Computed values

a-InGaZnO₄ (low density, 5.53 g/cc), In atom (with a share of the trapped electrons; neighbours O at 2.11, 2.25 and 2.32 Å; nearest metal Ga at 3.12 Å; 3.23 Å from the defect) at interstitial H (charge -1; as a hydroxyl; nearest metals Ga at 2.3 Å, Ga at 2.4 Å, Ga at 3.0 Å, Ga at 3.0 Å and Ga at 3.1 Å) by r²SCAN (remark: such values missed their lab check, which had only other elements; a learned potential made the glass; metals trap two of the electrons, and in HSE06 such forms are almost never as stable as charge +1; includes a lasting rearrangement of the glass) → quadrupole coupling constant C_Q of ¹¹⁵In 210 MHz, electric-field-gradient (EFG) asymmetry η 0.75